{"compound": "Al(CH3)3Cl* + MoCl4* → Al(CH3)2Cl* + Mo(CH3)Cl4* on Mo(110)", "method": "RPBE//rev-vdW-DF2", "remark": "a pose with a barely broken bond is lower; only an estimate, as no saddle converged; a reactant or product has no intact minimum; the top lies below the separated reactants or products", "activation barrier with respect to the separately adsorbed reactants [eV]": -0.04}
{"compound": "step in which adsorbed Ru(CH3)Cl3 and adsorbed H react to give adsorbed RuCl3 and adsorbed CH4 on Ru(0001)", "method": "rev-vdW-DF2", "remark": "this method missed its lab check; the saddle is only one stage's, and another may be higher; DFT didn't follow the whole path", "activation barrier with respect to the separately adsorbed reactants [eV]": 0.66}